Calculated properties

* monoclinic ZrO2(-111) hydroxylated to 4.5 bridged OH groups/nm², surface Zr atom (bonded to 6 O, and to N of the adsorbate; 1.5 Å below the adsorbate-free surface's top heavy atom) beside intact adsorbed NMe3, coverage 0.75 per nm²: PBEsol ΔSCF on r2SCAN+rVV10 geometries (remark: its lab check passed, but had no case like this; its calibration, in a metal, may not carry over; less sure for a transition metal in a compound) core-level Zr 3d5/2 binding energy (from the vacuum level of the adsorbate-free surface, calibrated to one measured line) 185.59 eV